hexagonal Cr5Si3: theory against experiment

Density. Calculations give 5.72 g/cm³ with r²SCAN and 5.77 g/cm³ with r2SCAN+rVV10. Measurements give 5.71 g/cm³ (hexagonal, stabilized by C, N or O).